First-principles data

## K2CaIBr3 [Cm], uniaxially strained by +2% along [010]
MS0 results
energy relative to the unstrained cell: 1.276 meV/atom
uniaxial stress, positive in tension: 0.601 GPa

## Ca4ZnAg [I422]
r2SCAN+rVV10 results
remark: doubtful: the cell and its end members may not have kept one structure
energy of mixing from Ca2Ag and Ca2Zn in the I4/mcm structure: 3.39 meV/atom

## CaMnSi2O6 [R-3], -1% uniaxial strain along [11-20]
PBEsol+DMFT results
largest lasting moment of a d shell in the paramagnet: 4.870 μB
largest instantaneous moment of a d shell: 4.883 μB

## MoPtCu [P-6m2]
SCAN+rVV10 results
density of states within about 0.2 eV of the Fermi level: 0.391 states/eV per atom
mean Fermi velocity: 5.530 10⁵ m/s

## RhSc3S6 [R-3]
WC results
hole mass (harmonic mean over directions): 0.375 m_e

## Zn4N2BrI [R-3m]
PBEsol results
density of states within about 0.2 eV of the Fermi level: 0.109 states/eV per atom
elastic constant C11: 175.9 GPa
elastic constant C12: 77.32 GPa
elastic constant C13: 50.55 GPa
elastic constant C33: 126.9 GPa
elastic constant C44: -0.99 GPa

## AgPt5 [P4/mmm]
r2SCAN+SOC results
energy of formation: 0.01 eV/atom

## In4NP2Bi [P3m1]
SCAN results
remark: doubtful
density of states within about 0.2 eV of the Fermi level: 0.160 states/eV per atom